Computed values

[r2SCAN] ordered Sr0.5Ca0.5IrN (space group P-4m2): dip position in the reflection spectrum = 550 nm, dip reflectance = 34 %
[r2SCAN] BaZn2Al5 (space group Immm): elastic modulus c44 = 37.2 GPa, elastic modulus c55 = 50.8 GPa, elastic modulus c66 = 51.2 GPa